First-principles data

r2SCAN meta-GGA run on ordered TiTa₀.₅Nb₁.₅ (space group P3m1, trigonal), using the Ti₂TaW₃ cell parameters finished: resistivity from phonons at 300 K (in the basal plane) = 62.15 μΩ cm, resistivity from phonons at 300 K (along c) = 35.02 μΩ cm, electron-phonon coupling constant λ = 1.278, electrons' mean free path at 300 K = 1.811 nm
r²SCAN+D3(BJ) run on ordered AsSeI₀.₅Br₀.₅ (space group Pm, monoclinic) finished: highest zone-centre vibration of the computed cell = 254.4 cm⁻¹, energy of mixing from AsSeBr and AsSeI in the P21/m structure = 0.915 meV/atom
r2SCAN meta-GGA run on KIn2 (space group Imma) finished: formation energy = -0.27 eV per atom
r2SCAN meta-GGA run on Fe₃N₂ (space group I4/mmm, tetragonal), +0.75% strain applied along the [100] axis (remark: not the ground state; doubtful: the cells may be in different spin or electronic states, so their differences needn't come from the stated change) finished: density of states within about 0.4 eV of the Fermi level = 0.718 states/eV per atom, highest zone-centre vibration of the computed cell = 633.0 cm⁻¹, largest spin moment on one atom = 3.033 μB, energy relative to the unstrained cell = -7.408 meV/atom, uniaxial stress, positive in tension = 2.308 GPa
r2SCAN meta-GGA run on Si₃C (space group Imm2, orthorhombic), under biaxial strain of -1.5% in the (001) plane finished: lattice constant a = 3.363 Å, lattice constant b = 11.34 Å, lattice constant c = 6.132 Å, density = 2.734 g/cm³, mean distance to the nearest neighbour = 1.983 Å, shortest distance from Si to its first shell of neighbours = 1.985 Å
HSE06 hybrid DFT run on Mg2NbIn (space group P4/mmm) finished: formation energy = -0.01 eV per atom
r²SCAN+D4 run on Ga₂SrBa₂ (space group P3̄m1, trigonal) finished: computed band gap = 0.00 eV
HSE06 hybrid DFT run on Ca₂NH (space group R3m, rhombohedral) finished: computed band gap = 2.99 eV